| Crystal | Space group | System | Theory | Calculated Kane energy at the minimum direct band gap [eV] |
|---|---|---|---|---|
| monoclinic HfI2Br | C2/m, No. 12 | gap: HSE06, wavelength: 589, thickness: 500 | r²SCAN | 0.02 |
| chalcopyrite InLiSe2 | - | gap: G0W0, wavelength: 589, thickness: 500 | r²SCAN | 2.67 |
| orthorhombic ScLiGeS4 | Pnma, No. 62 | gap: G0W0, wavelength: 589, thickness: 500 | r²SCAN | 0.00 |